Formula	Space group	System	expt.	Functional	Transverse wave speed cT in a polycrystalline solid [km s⁻¹]	Debye temperature from elastic constants [K]
Zn3CdS4	P-43m, No. 215	-	-	PBEsol	2.512	306.4
Ga2BP3	P3m1	-	-	PBEsol	4.079	521.7
Rb3KF4	Pm-3m, No. 221	-	-	PBEsol	2.047	245.3
Ru4Al3Si	Im-3m	-	-	PET-OMAD-S (machine-learned potential)	3.658	518.3
GeSi3	P3m1	-1.5% uniaxial strain along [0001]	-	PBEsol	4.298	519.2
GaAl2As3	P3m1	-	-	PBEsol	3.103	361.8
Cd4Se3S	Cm	-	-	PET-OMAD-S (machine-learned potential)	1.642	183.2
zincblende zinc monoxide	-	-	ZnO (P63mc): transverse speed of sound = 2.945 km/s (300 K); ZnO (wurtzite, P63mc): Debye temperature = 416 K (calorimetric, low-temperature limit)	PBEsol	2.633	387.9